Computed values

According to LDA+U, monoclinic SrMgCuF8 (space group Cm) (remark: doubtful: it includes the strain energy of another functional's geometry) has a mixing energy relative to Mg2CuF8 and Sr2CuF8 in the C2/m structure of 27.66 meV per atom.